DFT results

3C-SiC, Au substituting for Si, 3C polytype, charge -1, spin 1, about C3v symmetry, nucleus: C with 3 Si at 1.81 to 1.82 Å and 1 Au at 2.11 Å, 2.11 Å from the atom with the most spin
functional: DFT-HSE06
remark: the ground state is unsure
A<sub>iso</sub>(¹³C): -4.12 MHz
b(¹³C) (where A∥ = a + 2b): -1.50 MHz
spin-up minus spin-down electron count in the atom's Voronoi cell: 0.036 electrons
l = 0 projected spin population in the atom's PAW sphere: -0.001 electrons
local p-channel spin population (PAW-sphere projection): 0.014 electrons